Computed values

tetragonal ordered Hf0.25Zr0.75O2 [No. 115], shear strain of +1.8% between the [110] and [001] directions | PBEsol | average nearest-neighbor distance: 2.070 angstrom | smallest first-neighbour distance of hafnium: 2.061 angstrom | longest Hf–X distance (X = first-shell neighbor): 2.068 angstrom
orthorhombic O6Pb2SbSc [No. 44], -2.4% (100) biaxial strain, out-of-plane dimension fixed | PBE | average nearest-neighbor distance: 2.089 angstrom | smallest first-neighbour distance of antimony: 1.964 angstrom | longest Sb–X distance (X = first-shell neighbor): 2.009 angstrom
Cd4S3Se [Pmm2], +1.6% biaxial strain in the (001) plane, other dimensions held | PBE | average nearest-neighbor distance: 2.608 angstrom | smallest first-neighbour distance of cadmium: 2.590 angstrom | longest Cd–X distance (X = first-shell neighbor): 2.697 angstrom
Ge4SSe3 [Pm], on the lattice of Sn4SSe3 | rev-vdW-DF2 | average nearest-neighbor distance: 2.524 angstrom | avg. NN distance at the Ge site (3 neighbors): 2.620 angstrom
HfSSe, two-dimensional (2D) nanosheet, biaxial in-plane strain ε = +1.6% | r2SCAN | average nearest-neighbor distance: 2.596 angstrom | vertical height h between the lowest and highest atoms: 3.137 angstrom | smallest first-neighbour distance of selenium: 2.675 angstrom | longest Se–X distance (X = first-shell neighbor): 2.682 angstrom
orthorhombic ordered W0.5Mo0.5S3 [No. 38], +4.5% (001) biaxial strain, out-of-plane dimension fixed | rVV10 | average nearest-neighbor distance: 2.280 angstrom | smallest first-neighbour distance of tungsten: 2.141 angstrom | longest W–X distance (X = first-shell neighbor): 2.478 angstrom
orthorhombic PtSi, shear strain of +1.2% between the [100] and [001] directions | PBEsol | average nearest-neighbor distance: 2.422 angstrom | smallest first-neighbour distance of platinum: 2.411 angstrom | longest Pt–X distance (X = first-shell neighbor): 2.908 angstrom
monoclinic NbPtSe4 [No. 10], lattice parameters set to NbPtS4 values | PBE+D3(BJ) | average nearest-neighbor distance: 2.532 angstrom | avg. NN distance at the Se site (3 neighbors): 2.547 angstrom